Computed values

Formula & Case & Functional & Remark & Result \\
\hline
Rh(111) (clean) & band of the skeletal bend at CH bonded to two C and Rh (the 2nd highest in wavenumber of 3 such; 2 modes per cell) at the reacting site after the step RuCp2 → Ru(C5H5)* + C5H5*, slab model with a cell area of 1.0 nm² & rev-vdW-DF2 & not checked against measurements; the product may have lower forms & IR intensity per cell with the field normal to the surface 0.0 km/mol \\
amorphous InGaZnO4 with 6.9 OH per nm² & band of the O-H stretch of hydrogen-bonded OH bonded to Ga and In (one mode per cell) at the reacting site before the step O-H* + O-MoO2Cl* → (O)2MoO2* + HCl (earlier: MoO2Cl2 binds at O-H and loses Cl as HCl), 1.2 nm² cell & r2SCAN+rVV10 & not checked against measurements; one small patch, and a learned potential made the glass & IR intensity per cell with the field normal to the surface 86 km/mol \\
SiO$_{2}$(101) (α-cristobalite, 4.9 single silanols/nm²) & band of the bend of CH bonded to two C and Hf (mixed with the C-C stretch of CH bonded to two C and Hf; the highest in wavenumber of 6 such; 4 modes per cell) at the reacting site before the step O-Hf(C5H5)2Cl* + H2O → O-Hf(C5H5)2(OH)* + HCl (earlier: HfCp2Cl2 binds at O-H and loses Cl as HCl), slab model with a cell area of 1.6 nm² & GGA-PBEsol & not checked against measurements; rough, from few k-points & total in-plane IR intensity per cell (both components added) 17 km/mol \\
Ge(100)-(2×1) with coadsorbed SH and H (one pair per dimer, all SH along one edge of the dimer row) & band of the symmetric Si-C stretch of CH3 bonded to Si (one mode per cell) at the reacting site after the step S-H* + SiMe3(NMe2) → S-SiMe3* + HNMe2, slab model with a cell area of 1.3 nm² & GGA-PBEsol & not checked against measurements; the product may have lower forms & IR intensity per cell with the field normal to the surface 8.5 km/mol \\
Ru(0001) (clean) & band of the rock of CH3 bonded to Ru and Si (the 2nd highest in wavenumber of 3 such; one mode per cell) at the reacting site after the step SiHMe3 → SiMe3* + H*, slab model with a cell area of 1.0 nm² & rev-vdW-DF2 & not checked against measurements; the product may have lower forms & IR intensity per cell with the field normal to the surface 0.0 km/mol \\
NH$_{2}$/NH-terminated β-Si$_{3}$N$_{4}$(0001) (6.0 NH$_{2}$ nm⁻², 6.0 NH nm⁻²) & band of the antisymmetric Si-N stretch of NH2 bonded to two Si (one mode per cell) at the reacting site before the step N-MoF5* + N2H4 → N-MoF4(NHNH2)* + HF (earlier: MoF6 binds at N-H and loses F as HF; one surface proton had also moved), slab model with a cell area of 1.5 nm² & GGA-PBEsol & not checked against measurements; less sure, as it couples to atoms that were held & IR intensity per cell with the field normal to the surface 1.7 km/mol \\
bare ($\bar{1}$11) surface of monoclinic HfO$_{2}$ & band of the C-H stretch of CH3 bonded to N (the lower in wavenumber of 2 such; one mode per cell) at the reacting site after the step SiMe2(NMe2)2 → SiMe2(NMe2)* + NMe2*, slab model with a cell area of 1.3 nm² & GGA-PBEsol & not checked against measurements; the product may have lower forms & IR intensity per cell with the field normal to the surface 3.2 km/mol \\
pristine Si(100) in the p(2×2) asymmetric-dimer structure & band of the rock of CH3 bonded to N (the highest in wavenumber of 3 such; 3 modes per cell) at the reacting site after the step HfCp(NMe2)3 → Hf(C5H5)(NMe2)2* + NMe2*, slab model with a cell area of 1.2 nm² & r2SCAN+rVV10 & not checked against measurements; the product may have lower forms & IR intensity per cell with the field normal to the surface 8.6 km/mol \\
α-Al$_{2}$O$_{3}$(0001) surface without adsorbates & band of the rock of CH3 bonded to N (mixed with the antisymmetric deformation of CH3 bonded to N; the highest in wavenumber of 4 such; one mode per cell) at the reacting site after the step SiMe2(NMe2)2 → SiMe2(NMe2)* + NMe2*, slab model with a cell area of 1.4 nm² & GGA-PBEsol & not checked against measurements; other bonds also changed, which the equation doesn't show; the product may have lower forms & IR intensity per cell with the field normal to the surface 13 km/mol \\
otherwise clean Si0.75Ge0.25(001)-2×1 & band of the Si-Cl stretch of Cl bonded to Si (one mode per cell) at the reacting site before the step Cl* + H* → HCl(g) (at the two atoms of one dimer (Si-Cl and Si-H)), slab model with a cell area of 2.4 nm² & GGA-PBEsol & not checked against measurements; rough, from few k-points & total in-plane IR intensity per cell (both components added) 47 km/mol \\
Mo(110) (clean) & band of the Si-C stretch of CH3 bonded to Si (one mode per cell) at the reacting site before the step F* + SiMe3* → SiMe3F (earlier: SiMe3F dissociates at its bond to F), slab model with a cell area of 1.1 nm² & r2SCAN+rVV10 & not checked against measurements & IR intensity per cell with the field normal to the surface 2.4 km/mol \\
hydroxylated m-ZrO$_{2}$(001) surface at a bridging OH coverage of 7.5 nm⁻² & band of the bend of OH bonded to Mo and two Zr (mixed with the bend of OH bonded to two Zr; the higher in wavenumber of 2 such; one mode per cell) at the reacting site after the step O-H* + MoO2Cl2 → O-MoO2Cl* + HCl, slab model with a cell area of 1.1 nm² & r2SCAN+rVV10 & not checked against measurements; the product may have lower forms & IR intensity per cell with the field normal to the surface 41 km/mol \\